Simulation summary

Formula	Symmetry	Case	Functional	Remark	A_iso(²⁵Mg) [MHz]	²⁵Mg axial hyperfine parameter b (A∥ = a + 2b) [MHz]
MgO	Fm-3m	Tc on Mg's site, charge 0, spin 1/2, about D4h symmetry, nucleus: Mg with 6 O at 2.09 to 2.12 Å, 2.99 Å from the atom with the most spin, mean of 4 alike	DD-PBE0 on HSE06 geometries	the isotropic part lacks core polarization	-0.06	-0.15